Simulation summary

* Mo₃Al (space group Pm3̄n), Re at the Mo position, rich limits set by the pure elements or spontaneous vacancies, ignoring other compounds: r2SCAN meta-GGA (remark: not checked against measurements) solution energy (Mo-rich, Re from bulk Re) 0.03 eV, solution energy (Al-rich, Re from bulk Re) -0.31 eV
* Mo₂C (space group Pbcn), Bi at the Mo position: optB86b-vdW on r2SCAN geometries (remark: not checked against measurements) solution energy (against bulk Bi and bulk Mo) 5.22 eV
* RhSi (space group Pnma), S trapped at a vacancy of Si, S next to 6 Rh and 2 Si, including the vacancy's formation, S taken from S2 gas, removed Si referred to the pure element: r2SCAN meta-GGA (remark: not checked against measurements) solution energy (without zero-point energy) 0.74 eV, solution energy (with zero-point energy) 0.77 eV
* RuSi (space group Pm3̄m), Cu at the Si position, rich limits set by the pure elements or spontaneous vacancies, ignoring other compounds: optB86b-vdW on r2SCAN geometries (remark: not checked against measurements; may not be converged with the cell's size) solution energy (Ru-rich, Cu from bulk Cu) 0.11 eV, solution energy (Si-rich, Cu from bulk Cu) 0.71 eV